Simulation summary

rock-salt ScP (Fm-3m) / PET-OMAD-S (machine-learned potential) / bulk modulus: 99 GPa
Li<sub>3</sub>AuI<sub>4</sub> (I4/mmm) / PET-MAD-S 1.6 (machine-learned potential) / bulk modulus: 26 GPa
Cd2SeTe (P3m1) / DFT (LDA) / bulk modulus: 49 GPa
WMoSiN (Pmm2) / PET-MAD-S 1.6 (machine-learned potential) / bulk modulus: 250 GPa